First-principles data

According to r²SCAN+rVV10, Rb2SbCl3F2 (space group P-1, #2) has an energy separation ΔE to the next valence band of 0.54 eV.